1. bare (0001) face of ruthenium, reaction Hf(NMe2)4 → Hf(NMe2)3* + NMe2* (Hf(NMe2)4 = tetrakis(dimethylamido)hafnium) at a full inhibitor layer of pentanenitrile (bound by BuCN → C5H8N* + ½ H2; 2.5 per nm²), 1.57 nm² cell: rev-vdW-DF2//r2SCAN+rVV10 (remark: not checked against measurements; the inhibitors move aside, over an unknown barrier) reaction energy before product desorption, relative to the separated reactants 0.58 eV
2. NH<sub>2</sub>-terminated α-cristobalite SiO<sub>2</sub>(101) (4.9 NH<sub>2</sub>/nm²), reaction N-H* + MoOCl4 → N-MoOCl3* + HCl, 1.63 nm² cell: optB88-vdW//r2SCAN+rVV10 (remark: not checked against measurements; the slab has a lower form; the surface is metastable, as it has a lower form) overall reaction energy, separated reactants to separated products -0.42 eV